In2TlHg3Y3Mg3 [Imm2] | DFT-HSE06 | calculated Eg: 0.0 eV
Pt5Nb2Ta2 [Immm] | vdW-DF3-opt1 (remark: doubtful: it includes the strain energy of another functional's geometry) | mixing energy relative to Ta4Pt5 and Nb4Pt5 in the I4/mmm structure: -1.929 meV per atom
Cu2MgSr [P63/mmc], neutral carbon at an interstitial site, pure-element reservoirs, 32-atom supercell | r²SCAN-L (remark: doubtful: it includes the strain energy of another functional's geometry) | defect formation enthalpy ΔHf: 1.6 eV
Al4Mo [Cm], bismuth-for-aluminum substitution (site 1 of 7), 8.33% Bi doping | BLYP | density of electronic states g(E) within roughly 0.4 eV on either side of the Fermi level: 0.313 states/eV per atom
Ti2TaFe [P4/mmm], neutral C interstitial, 32-atom cell, from the pure elements | DFT-r2SCAN | defect formation enthalpy ΔHf: -1.8 eV
Y3PSe2, (10-10) film, about 14 Å thick ({211} on the underlying cubic axes), with Sc for the outermost Y | MS-B86bl | WF: 3.5 eV
Fe4Se3S3 [R32] | DFT-PBEsol | calculated Eg: 0.0 eV
Lu2Pt [Pnma], (010) surface, 9.2 Å film | DFT-r2SCAN | calculated Eg: 0.0 eV
Hf6N5 (110) [C2/m], t_film = 4.6 Å | DFT-r2SCAN | WF: 3.6 eV
Ti3In [Fm-3m], (110) surface, 6.9 Å film | DFT-r2SCAN (remark: doubtful: the cell's symmetry or starting geometry may have kept it from a lower structure) | WF: 4.1 eV
Ge4Sb2Te7 [R-3m], neutral Ge vacancy (site 2 of 2), 52-atom cell, from the pure elements | r²SCAN+rVV10 (remark: doubtful) | defect formation enthalpy ΔHf: 0.1 eV
AlIn3ScN5 [Imm2] | DFT-PBEsol | calculated Eg^dir: 0.588 eV